With HSE, we obtain for triclinic ZnCuMo2O8 in No. 2 (at 4 GPa) a net magnetic moment μ of 0.1 μB per atom. Calculations on tetragonal WRuNi2Ge2 in No. 99 with HSE yield a net magnetic moment μ of 0.3 μB per atom. Calculations on orthorhombic Ca2MnO3 in No. 71 (+3.6% uniaxial strain along [010]) with GGA-PBEsol yield a net magnetic moment μ of 0.0 μB per atom. Calculations on monoclinic Mo4ReS9Te in No. 8 (-2.4% biaxial strain in the (001) plane) with HSE03 yield a net magnetic moment μ of 0.1 μB per atom.